{"formula": "hexagonal boron nitride", "case": "C–H complex (C_B–H_i), at the measured lattice, charge +1, spin 1/2, about C3v symmetry, nucleus: B with 3 N at 1.44 to 1.47 Å, 2.37 Å from the atom with the most spin, mean of 3 alike", "xc": "PBEsol on HSE06 geometries", "remark": "this charge is never the stable one", "isotropic ¹¹B hyperfine coupling a [MHz]": -2.12, "axial ¹¹B hyperfine coupling b (A∥ = a + 2b) [MHz]": 0.68, "quadrupole coupling eQVzz/h of ¹¹B [MHz]": 3.42, "net spin on the atom (in its Voronoi cell) [electrons]": 0.004}
{"formula": "2H-aluminum nitride", "case": "B–Mg complex (B_Al–Mg_Al), charge 0, spin 1/2, about Cs symmetry, nucleus: B with 3 N at 1.47 to 1.54 Å, part of the defect, 2.77 Å from the atom with the most spin", "xc": "PBEsol on HSE06 geometries", "isotropic ¹¹B hyperfine coupling a [MHz]": 1.17, "axial ¹¹B hyperfine coupling b (A∥ = a + 2b) [MHz]": 0.61, "quadrupole coupling eQVzz/h of ¹¹B [MHz]": 3.31, "net spin on the atom (in its Voronoi cell) [electrons]": 0.003}